r²SCAN gives a neutral Al vacancy defect (v$_{Al}$) in AlN$_{4}$Ti$_{3}$ (Pm$\bar{3}$m) (Al-rich) an unrelaxed E$_{form}$ of 0.88 eV and a total magnetic moment change ΔM of 0.0 μ_B. r²SCAN gives a neutral Si vacancy in Co2Si (Pnma) (Si-rich) an unrelaxed E$_{form}$ of 3.28 eV and a total magnetic moment change ΔM of 4.5 μ_B. r²SCAN predicts that a neutral Ir vacancy defect (v$_{Ir}$) in In$_{6}$IrO$_{12}$ (R$\bar{3}$) (Ir-rich) has an unrelaxed E$_{form}$ of 11.93 eV and a total magnetic moment change ΔM of 5 μ_B. r2SCAN+rVV10 predicts that a neutral Mg vacancy defect (v$_{Mg}$) in Ba$_{2}$MgP$_{2}$ (Cmc2$_{1}$) (Mg-rich) has an unrelaxed E$_{form}$ of 4.02 eV. r2SCAN+rVV10 predicts that a neutral K vacancy in K4HgAs2 (R-3m) (site 6c at 0 0 0.39, K-rich) has an unrelaxed E$_{form}$ of 2.20 eV and a total magnetic moment change ΔM of 0.9 μ_B. r²SCAN gives a neutral Cr vacancy defect (v$_{Cr}$) in Cr$_{6}$Ge$_{6}$Y (Amm2) (site 4c at 0.25 0 0.48, Cr-rich) an unrelaxed E$_{form}$ of 0.75 eV and a total magnetic moment change ΔM of 4.7 μ_B. r2SCAN+rVV10 gives a neutral Se vacancy in Ba2CaSnSe4 (P2/m) (site 2n at 0.27 0.5 0.25, Se-rich) an unrelaxed E$_{form}$ of 4.18 eV and a total magnetic moment change ΔM of 0.0 μ_B. r2SCAN+rVV10 predicts that a neutral Se vacancy defect (v$_{Se}$) in SbSe$_{3}$Si (R$\bar{3}$) (Se-rich) has an unrelaxed E$_{form}$ of 2.52 eV and a total magnetic moment change ΔM of 0.0 μ_B.